Relaxed structures from a DFT study of Hf on Y's site next to Si on Y's site in Y2O3 (Ia-3)

They can include metastable forms and reference structures, such as a clean host or a free molecule. Learned potentials proposed many of the starting structures, and made any amorphous part.

A periodic cell (HfO96SiY62, charge -1, net moment 1 μB), relaxed in DD-r2SCAN (26.7% exact exchange):
160
Lattice="0 -10.5661 -10.5661 10.5661 0 10.5661 -10.5661 -10.5661 0" pbc="T T T"
O -1.6 -11.847 -9.415
O -4.138 -14.261 -9.301
O -6.547 -16.971 -8.965
Y -7.912 -18.528 -7.942
Y -4.942 -15.866 -7.911
Y -2.656 -13.219 -7.921
Y -0.377 -10.568 -7.901
O -6.549 -14.696 -6.873
O -4.021 -11.725 -6.894
O 1.208 -9.396 -6.912
O -4.102 -17.436 -6.529
O -1.182 -12.176 -6.545
O -6.634 -19.291 -6.398
O -9.016 -17.079 -6.435
O -3.679 -14.579 -6.43
O -1.633 -9.294 -6.437
Y -5.29 -13.211 -5.624
Y -0.009 -7.907 -5.634
Y 2.656 -10.202 -5.38
Y -2.642 -16.191 -5.26
Y -7.935 -15.504 -5.274
Y -2.653 -10.913 -5.277
Y -5.313 -18.483 -4.94
Y 0.018 -13.184 -4.95
O -3.669 -19.858 -4.116
O -6.892 -17.083 -4.087
O -1.561 -14.588 -4.146
O 1.588 -11.815 -4.107
O -3.683 -9.294 -4.11
O -1.148 -17.459 -4.006
O -6.445 -14.225 -4.011
O -4.127 -12.171 -4.033
O 1.152 -8.95 -4.035
O -1.185 -6.867 -4.021
O -4.001 -16.984 -3.656
O -9.31 -14.674 -3.671
O 1.288 -14.693 -3.709
O -1.261 -11.722 -3.698
O 4.013 -9.428 -3.66
Y -2.63 -13.226 -2.663
Y 2.65 -13.184 -2.672
Y 0.355 -10.556 -2.661
Y 5.625 -10.558 -2.655
Y 2.641 -7.923 -2.653
Y -2.642 -18.488 -2.634
Y -0.316 -15.861 -2.649
Y -5.63 -15.831 -2.624
Y -7.907 -13.203 -2.598
Y -4.923 -10.578 -2.624
Y -2.65 -7.924 -2.627
Y -0.351 -5.279 -2.646
O -1.281 -19.99 -1.598
O 1.288 -17.026 -1.611
O -4.001 -14.682 -1.591
O 4.028 -11.73 -1.607
O -1.269 -9.411 -1.606
O 1.259 -6.427 -1.59
O -6.521 -11.696 -1.543
O -1.128 -14.265 -1.285
O 1.18 -12.167 -1.279
O -3.605 -11.834 -1.25
O 6.435 -8.971 -1.264
O 4.118 -6.889 -1.253
O -1.175 -3.679 -1.267
O -1.578 -17.129 -1.161
O -6.882 -14.605 -1.185
O 3.671 -14.579 -1.184
O -9.407 -12.182 -1.207
O 6.883 -11.843 -1.176
O 1.601 -9.297 -1.157
O -4.121 -8.986 -1.21
O -1.606 -6.549 -1.156
Y 5.277 -13.216 -0.354
Y 0.017 -18.509 -0.336
Y -5.231 -13.163 -0.267
Y -0.005 -7.93 -0.345
Y 2.644 -16.2 0.006
Y -2.623 -15.525 -0.017
Y 2.651 -10.91 -0.009
Y -2.637 -10.284 0
Y 7.92 -10.229 -0.004
Y 2.652 -5.6 0.008
Y -2.662 -4.954 -0.002
Y -7.88 -10.96 0.116
Y 0.04 -13.218 0.322
Y 5.275 -7.931 0.34
Y -5.341 -7.951 0.369
Y -0.01 -2.669 0.368
O -7.063 -9.132 0.942
O -6.869 -12.762 1.119
O -1.49 -11.829 1.123
O 6.879 -6.568 1.144
O 1.625 -14.576 1.159
O -4.095 -14.329 1.248
O 3.677 -9.304 1.16
O -3.674 -6.578 1.176
O 1.571 -4.035 1.246
O 1.116 -17.405 1.255
O 4.142 -12.169 1.262
O -1.165 -8.966 1.275
O 9.396 -8.973 1.269
O 1.15 -6.895 1.273
O -1.267 -14.669 1.583
O 1.303 -11.715 1.604
O 6.545 -9.418 1.603
O 4.009 -6.452 1.603
O -1.29 -4.154 1.605
O -3.99 -9.44 1.776
O 1.255 -1.265 1.773
Si -4.72 -10.926 2.139
Y -2.663 -13.17 2.534
Y 0.338 -15.839 2.644
Y 2.653 -13.211 2.642
Y -0.323 -10.567 2.638
Y 4.936 -10.569 2.642
Y 2.642 -7.931 2.64
Y 7.911 -7.918 2.638
Y 0.335 -5.304 2.649
Y 5.607 -5.27 2.612
Y -2.61 -7.89 2.681
Hf 2.582 -2.661 2.653
O -4.066 -11.532 3.602
O 3.924 -4.09 3.566
O 1.28 -9.414 3.694
O -1.256 -6.44 3.716
O 9.262 -6.416 3.673
O 1.157 -14.214 4.017
O -1.201 -12.156 4.001
O 4.131 -8.964 4.019
O 6.415 -6.856 4.011
O 1.166 -3.663 3.972
O 3.681 -11.831 4.129
O -1.572 -9.292 4.142
O 1.606 -6.55 4.129
O 6.817 -3.939 4.1
O 3.368 -1.487 4.129
Y 5.186 -2.571 4.861
Y 0.02 -7.931 4.966
Y -2.633 -10.877 5.294
Y 2.648 -10.228 5.299
Y 7.895 -5.591 5.266
Y 2.643 -4.936 5.268
Y -0.004 -13.194 5.622
Y 5.28 -7.924 5.632
O 3.669 -6.554 6.437
O 8.956 -4.005 6.426
O 1.602 -11.832 6.462
O 4.141 -3.674 6.489
O 6.412 -1.588 6.48
O 1.17 -8.973 6.566
O -1.282 -11.718 6.883
O 4.029 -9.418 6.887
O 6.542 -6.434 6.879
Y 4.927 -5.28 7.908
Y 7.905 -2.644 7.901
Y 0.355 -10.581 7.96
Y 2.66 -7.967 7.969
O 6.541 -4.13 8.951
O 4.158 -6.873 9.296
O 1.568 -9.348 9.403

A periodic cell (HfO96SiY62, charge +2), relaxed in r2SCAN:
160
Lattice="0 -10.6089 -10.6089 10.6089 0 10.6089 -10.6089 -10.6089 0" pbc="T T T"
O -1.578 -11.881 -9.455
O -4.133 -14.309 -9.345
O -6.58 -17.031 -8.983
Y -7.955 -18.595 -8.05
Y -4.964 -15.894 -7.961
Y -2.642 -13.257 -7.959
Y -0.327 -10.606 -7.955
O -6.151 -20.187 -6.934
O -6.579 -14.737 -6.91
O -4.025 -11.766 -6.915
O 1.348 -9.467 -6.911
O -4.189 -17.535 -6.582
O -1.145 -12.216 -6.584
O -8.971 -17.198 -6.482
O -3.69 -14.638 -6.462
O -1.578 -9.335 -6.465
Y -5.308 -13.253 -5.648
Y 0.033 -7.959 -5.649
Y -2.655 -16.251 -5.301
Y -7.953 -15.563 -5.309
Y -2.651 -10.948 -5.306
Y 2.684 -10.357 -5.326
Y -5.254 -18.583 -4.966
Y -0.001 -13.256 -4.961
O -6.89 -17.214 -4.185
O -3.695 -19.965 -4.136
O -1.597 -14.648 -4.149
O 1.579 -11.869 -4.135
O -3.699 -9.337 -4.129
O -1.171 -17.52 -4.029
O -6.467 -14.301 -4.015
O -4.153 -12.212 -4.022
O 1.182 -9.019 -4.043
O -1.159 -6.915 -4.036
O 4.043 -9.452 -3.8
O -4.052 -17.109 -3.714
O 1.312 -14.758 -3.706
O -9.332 -14.737 -3.689
O -1.28 -11.774 -3.7
Y -5.659 -15.912 -2.654
Y -0.334 -15.917 -2.652
Y -2.645 -13.262 -2.669
Y 2.65 -13.237 -2.659
Y 0.34 -10.604 -2.656
Y 5.632 -10.615 -2.669
Y 2.649 -7.963 -2.671
Y -0.332 -5.308 -2.651
Y -2.65 -18.573 -2.638
Y -7.962 -13.244 -2.63
Y -4.965 -10.607 -2.643
Y -2.645 -7.962 -2.644
O -1.297 -20.059 -1.604
O 1.276 -17.075 -1.601
O -4.051 -14.729 -1.587
O 4.025 -11.752 -1.627
O -1.288 -9.472 -1.584
O 1.28 -6.474 -1.611
O -6.56 -11.761 -1.491
O -1.165 -14.315 -1.271
O -9.447 -12.201 -1.266
O 1.167 -12.232 -1.283
O 6.434 -9.017 -1.287
O 4.141 -6.906 -1.279
O -1.159 -3.689 -1.278
O -1.615 -17.185 -1.16
O 3.698 -14.626 -1.198
O -3.682 -11.899 -1.165
O 6.904 -11.888 -1.218
O 1.605 -9.334 -1.166
O -4.14 -9.018 -1.227
O -1.597 -6.584 -1.159
O -6.893 -14.611 -1.122
Y 5.306 -13.263 -0.352
Y -0.002 -18.572 -0.346
Y -5.255 -13.247 -0.339
Y -0.008 -7.962 -0.334
Y 2.65 -16.245 -0.005
Y -2.654 -15.579 -0.004
Y 2.646 -10.951 0.003
Y -7.948 -10.851 0.027
Y -2.674 -10.287 -0.008
Y 7.953 -10.277 -0.003
Y 2.658 -5.645 0.004
Y -2.639 -4.974 0.009
Y -0.006 -13.261 0.341
Y 5.301 -7.963 0.343
Y -5.364 -7.941 0.321
Y 0.035 -2.645 0.348
O -7.119 -9.067 0.881
O 1.588 -14.637 1.152
O -1.645 -11.891 1.168
O 3.688 -9.33 1.162
O -3.692 -6.631 1.172
O 6.909 -6.575 1.166
O 1.682 -3.997 1.206
O 1.158 -17.526 1.283
O -4.194 -14.299 1.295
O 4.141 -12.217 1.264
O -1.25 -9.012 1.285
O 9.453 -9.005 1.277
O 1.147 -6.904 1.277
O -1.32 -14.737 1.637
O 1.249 -11.761 1.606
O 6.581 -9.447 1.605
O 4.027 -6.454 1.628
O -1.251 -4.144 1.603
O 1.343 -1.155 1.631
O -6.18 -11.688 1.68
O -4.254 -9.694 1.77
Y -2.687 -13.26 2.616
Y 0.347 -15.915 2.661
Y 2.649 -13.255 2.651
Si -5.315 -10.64 2.674
Y -0.372 -10.611 2.654
Y 4.958 -10.608 2.653
Y -2.677 -7.951 2.692
Y 2.643 -7.964 2.654
Y 7.968 -7.96 2.655
Y 0.355 -5.292 2.65
Y 5.639 -5.326 2.656
Y 2.677 -2.595 2.736
O -4.314 -11.655 3.603
O 1.25 -9.449 3.691
O -1.302 -6.479 3.682
O 9.333 -6.45 3.706
O 4.1 -4.101 3.737
O 1.147 -14.294 4.031
O -1.264 -12.218 4.021
O 4.14 -8.992 4.034
O 6.472 -6.88 4.042
O 1.201 -3.667 4.023
O 3.69 -11.876 4.141
O -1.642 -9.348 4.157
O 1.598 -6.564 4.152
O 6.802 -3.889 4.236
O 3.653 -1.58 4.508
Y -0.008 -7.96 4.965
Hf 5.231 -2.699 5.001
Y -2.69 -10.952 5.296
Y 2.644 -10.261 5.305
Y 7.963 -5.644 5.321
Y 2.653 -4.97 5.299
Y -0.009 -13.257 5.642
Y 5.306 -7.959 5.653
O 6.367 -1.685 6.434
O 1.591 -11.879 6.468
O 3.704 -6.566 6.465
O 9.008 -4.032 6.456
O 4.262 -3.668 6.508
O 1.156 -8.992 6.571
O -1.335 -11.755 6.886
O 4.027 -9.458 6.926
O 6.593 -6.472 6.919
Y 7.959 -2.684 7.95
Y 0.324 -10.61 7.952
Y 2.646 -7.96 7.963
Y 4.986 -5.315 7.958
O 6.589 -4.154 9.003
O 4.163 -6.881 9.321
O 1.556 -9.352 9.405

A periodic cell (HfO96SiY62), relaxed in r2SCAN:
160
Lattice="0 -10.6089 -10.6089 10.6089 0 10.6089 -10.6089 -10.6089 0" pbc="T T T"
O -1.58 -11.926 -9.477
O -4.155 -14.327 -9.349
O -6.582 -17.077 -9.006
Y -7.96 -18.565 -7.955
Y -4.962 -15.922 -7.953
Y -2.624 -13.326 -7.986
Y -0.303 -10.64 -7.972
O -4.019 -11.922 -6.998
O -6.583 -14.745 -6.915
O 1.303 -9.456 -6.921
O -6.458 -19.608 -6.578
O -4.141 -17.536 -6.58
O -1.192 -12.216 -6.598
O -9.015 -17.181 -6.459
O -3.693 -14.677 -6.469
O -1.493 -9.368 -6.451
Y -5.298 -13.277 -5.663
Y -0.004 -7.95 -5.64
Y -2.728 -10.921 -5.453
Y -2.647 -16.261 -5.298
Y -7.963 -15.566 -5.304
Y 2.655 -10.257 -5.303
Y -5.304 -18.562 -4.958
Y -0.027 -13.231 -4.958
O -4.051 -9.035 -4.365
O -3.693 -19.94 -4.161
O -6.922 -17.186 -4.142
O -1.623 -14.618 -4.142
O -4.168 -12.118 -4.075
O 1.595 -11.862 -4.139
O -1.149 -17.498 -4.025
O -6.456 -14.306 -4.029
O 1.159 -8.984 -4.023
O -1.236 -6.944 -4.024
O -4.033 -17.07 -3.698
O -9.342 -14.765 -3.692
O 1.26 -14.699 -3.685
O -1.32 -11.711 -3.73
O 4.027 -9.444 -3.691
Y -2.644 -18.561 -2.661
Y -7.952 -13.263 -2.654
Y -2.673 -13.22 -2.669
Y -5.054 -10.579 -2.671
Y 0.307 -10.582 -2.661
Y 5.648 -10.602 -2.662
Y -0.368 -5.317 -2.663
Y -5.652 -15.917 -2.649
Y -0.341 -15.893 -2.639
Y 2.638 -13.228 -2.645
Y 2.647 -7.955 -2.647
Y -2.796 -7.857 -2.648
O -1.262 -20.044 -1.63
O 1.269 -17.056 -1.562
O -4.033 -14.752 -1.607
O -6.562 -11.824 -1.569
O 4.02 -11.75 -1.592
O -1.329 -9.405 -1.643
O 1.254 -6.459 -1.597
O -1.183 -14.282 -1.273
O -9.445 -12.224 -1.283
O 1.157 -12.198 -1.27
O -4.185 -9.009 -1.299
O 6.469 -8.997 -1.312
O 4.145 -6.928 -1.266
O -1.199 -3.712 -1.3
O -1.625 -17.18 -1.153
O -6.921 -14.659 -1.159
O 3.71 -14.677 -1.233
O -3.711 -11.88 -1.165
O 6.904 -11.906 -1.184
O -1.651 -6.582 -1.175
O 1.592 -9.323 -1.143
Y -0.027 -7.951 -0.35
Y 0.003 -18.558 -0.336
Y -5.305 -13.273 -0.336
Y 5.287 -13.255 -0.349
Y 7.989 -10.308 -0.052
Y 2.645 -16.237 0.012
Y -2.663 -15.58 0.012
Y -7.949 -10.956 -0.007
Y 2.657 -10.925 0.033
Y -2.664 -10.264 -0.021
Y 2.657 -5.666 0.006
Y -2.698 -4.967 -0.032
Y -0.005 -13.252 0.344
Y 5.326 -7.975 0.34
Y 0.01 -2.684 0.316
Y -5.298 -7.95 0.354
O 1.618 -14.624 1.161
O -1.613 -11.875 1.164
O -6.906 -9.329 1.155
O -3.694 -6.589 1.164
O 6.91 -6.612 1.244
O 1.621 -4.049 1.166
O 1.151 -17.509 1.294
O -4.165 -14.342 1.302
O -6.453 -12.219 1.295
O 4.146 -12.215 1.282
O 3.723 -9.324 1.258
O -1.159 -9.004 1.269
O 9.46 -9.045 1.278
O 1.186 -6.943 1.306
O 6.598 -9.514 1.461
O -1.278 -14.75 1.602
O 1.274 -11.757 1.612
O -4.028 -9.449 1.601
O 4.047 -6.463 1.622
O -1.264 -4.204 1.559
O 1.292 -1.188 1.595
Y 0.313 -15.919 2.669
Y -2.649 -13.267 2.653
Y 2.656 -13.23 2.667
Y -5.645 -10.61 2.656
Y -0.329 -10.595 2.658
Y 5.069 -10.61 2.678
Y 7.956 -8.094 2.667
Y -2.643 -7.958 2.656
Y 2.679 -7.914 2.704
Y 0.353 -5.305 2.66
Y 5.641 -5.325 2.684
Y 2.659 -2.661 2.659
O -4.026 -11.785 3.697
O 1.334 -9.43 3.708
O -1.267 -6.462 3.698
O 9.267 -6.482 3.71
O 4.033 -4.149 3.724
O 1.155 -14.302 4.03
O -1.157 -12.216 4.026
O 1.141 -3.675 4.034
O -1.584 -9.333 4.148
O 6.907 -4.073 4.145
O 3.737 -11.831 4.154
O 6.34 -7.05 4.244
O 1.626 -6.553 4.182
O 3.702 -1.283 4.168
O 4.304 -8.842 4.293
Si 5.946 -8.642 4.697
Y 0.013 -7.946 4.972
Y 5.317 -2.659 4.963
Y -2.642 -10.952 5.307
Y 2.654 -4.947 5.348
Y 2.679 -10.252 5.387
Y 7.889 -5.66 5.374
Y -0.006 -13.263 5.652
O 8.997 -4.045 6.444
O 1.593 -11.89 6.452
O 1.138 -8.963 6.594
O 6.462 -1.596 6.562
O 4.249 -3.721 6.661
O 3.57 -6.326 6.758
O -1.285 -11.779 6.927
O 3.785 -9.667 7.158
O 6.583 -6.13 7.169
Hf 4.898 -5.308 7.947
Y 7.915 -2.683 7.928
Y 0.361 -10.595 7.959
Y 2.698 -7.947 7.951
O 6.46 -4.141 8.993
O 4.272 -6.783 9.32
O 1.594 -9.324 9.492

A periodic cell (HfO96SiY62, charge -1, net moment 1 μB), relaxed in r2SCAN:
160
Lattice="0 -10.6089 -10.6089 10.6089 0 10.6089 -10.6089 -10.6089 0" pbc="T T T"
O -1.606 -11.897 -9.455
O -4.157 -14.319 -9.337
O -6.575 -17.039 -9.001
Y -7.942 -18.604 -7.974
Y -2.667 -13.272 -7.954
Y -4.963 -15.93 -7.944
Y -0.378 -10.611 -7.932
O -6.578 -14.758 -6.901
O -4.036 -11.771 -6.921
O 1.216 -9.436 -6.941
O -4.121 -17.507 -6.558
O -1.185 -12.226 -6.574
O -9.052 -17.15 -6.459
O -3.694 -14.636 -6.454
O -1.639 -9.33 -6.461
O -6.655 -19.375 -6.43
Y -0.008 -7.938 -5.656
Y -5.312 -13.265 -5.646
Y 2.668 -10.244 -5.404
Y -2.653 -16.255 -5.281
Y -7.968 -15.567 -5.296
Y -2.664 -10.956 -5.299
Y -5.334 -18.558 -4.961
Y 0.018 -13.238 -4.971
O -1.568 -14.645 -4.164
O -3.684 -19.936 -4.134
O -6.919 -17.155 -4.108
O 1.595 -11.865 -4.128
O -3.698 -9.33 -4.129
O 1.157 -8.987 -4.051
O -1.151 -17.53 -4.02
O -6.469 -14.282 -4.024
O -4.145 -12.221 -4.047
O -1.187 -6.895 -4.035
O -4.015 -17.051 -3.67
O 1.294 -14.755 -3.724
O -9.345 -14.735 -3.686
O -1.268 -11.767 -3.713
O 4.028 -9.468 -3.676
Y -0.317 -15.925 -2.66
Y -2.641 -13.279 -2.673
Y 2.661 -13.237 -2.683
Y 0.356 -10.599 -2.673
Y 5.648 -10.601 -2.667
Y 2.652 -7.955 -2.664
Y -0.351 -5.3 -2.657
Y -2.653 -18.563 -2.645
Y -5.652 -15.895 -2.634
Y -7.939 -13.257 -2.608
Y -4.943 -10.621 -2.635
Y -2.66 -7.955 -2.638
O -1.287 -20.073 -1.605
O 1.295 -17.093 -1.618
O -4.016 -14.742 -1.597
O 4.042 -11.776 -1.613
O -1.275 -9.451 -1.615
O 1.267 -6.451 -1.598
O -6.548 -11.741 -1.547
O -1.131 -14.322 -1.292
O 1.182 -12.216 -1.286
O -3.62 -11.883 -1.251
O 6.459 -9.008 -1.271
O 4.138 -6.917 -1.261
O -1.177 -3.693 -1.274
O -1.584 -17.2 -1.163
O -6.91 -14.661 -1.186
O 3.685 -14.636 -1.187
O -9.445 -12.231 -1.212
O 6.911 -11.893 -1.178
O 1.608 -9.333 -1.161
O -4.139 -9.022 -1.218
O -1.612 -6.577 -1.159
Y 5.298 -13.269 -0.355
Y 0.017 -18.584 -0.336
Y -5.25 -13.217 -0.268
Y -0.004 -7.961 -0.346
Y 2.654 -16.264 0.006
Y -2.634 -15.589 -0.017
Y 2.662 -10.954 -0.009
Y -2.646 -10.324 0
Y 7.952 -10.272 -0.004
Y 2.662 -5.622 0.008
Y -2.672 -4.974 -0.002
Y -7.91 -11.007 0.119
Y 0.039 -13.272 0.322
Y 5.296 -7.963 0.34
Y -5.362 -7.982 0.368
Y -0.01 -2.68 0.369
O -7.085 -9.174 0.951
O -6.891 -12.817 1.129
O -1.496 -11.878 1.126
O 6.907 -6.596 1.147
O 1.632 -14.633 1.162
O 3.692 -9.34 1.163
O -3.688 -6.606 1.178
O 1.577 -4.05 1.246
O 1.119 -17.475 1.262
O -4.115 -14.388 1.255
O 4.161 -12.219 1.269
O -1.167 -9.002 1.282
O 9.437 -9.009 1.276
O 1.153 -6.924 1.28
O -1.274 -14.73 1.589
O 1.31 -11.76 1.611
O 6.573 -9.458 1.609
O 4.023 -6.477 1.609
O -1.297 -4.172 1.612
O -4.007 -9.477 1.78
O 1.264 -1.268 1.782
Si -4.744 -10.974 2.142
Y -2.676 -13.223 2.544
Y -0.324 -10.61 2.65
Y 7.943 -7.95 2.649
Y 5.628 -5.292 2.624
Y 0.338 -15.903 2.655
Y 2.664 -13.264 2.653
Y 4.957 -10.612 2.653
Y 2.652 -7.964 2.65
Y -2.62 -7.919 2.691
Y 0.336 -5.325 2.659
Hf 2.592 -2.671 2.665
O -4.088 -11.579 3.62
O 3.937 -4.109 3.581
O 1.286 -9.454 3.71
O -1.263 -6.464 3.731
O 9.297 -6.44 3.688
O 1.16 -14.271 4.031
O -1.204 -12.204 4.016
O 4.149 -9.001 4.034
O 6.438 -6.885 4.026
O 1.167 -3.678 3.987
O 3.696 -11.881 4.148
O 1.612 -6.579 4.148
O 6.843 -3.955 4.12
O 3.385 -1.489 4.14
O -1.58 -9.327 4.16
Y 5.207 -2.583 4.881
Y 0.02 -7.963 4.987
Y -2.644 -10.921 5.316
Y 2.659 -10.27 5.32
Y 7.927 -5.612 5.287
Y 2.653 -4.957 5.289
Y -0.004 -13.246 5.644
Y 5.301 -7.956 5.654
O 8.993 -4.019 6.45
O 1.609 -11.881 6.488
O 3.683 -6.582 6.461
O 4.159 -3.688 6.517
O 6.436 -1.596 6.509
O 1.172 -9.009 6.596
O -1.289 -11.762 6.912
O 4.043 -9.459 6.915
O 6.571 -6.458 6.907
Y 4.947 -5.302 7.939
Y 7.937 -2.655 7.933
Y 0.356 -10.624 7.994
Y 2.67 -7.999 8.001
O 6.569 -4.149 8.987
O 4.176 -6.902 9.332
O 1.577 -9.383 9.446
